Computed values

formula  symmetry  system  functional  Bader charge of the Bi atom in charge state +1 [e]
galena (PbS)  Fm-3m, #225  Bi-for-Pb substitution (Bi_{Pb})  r2SCAN+rVV10  1.36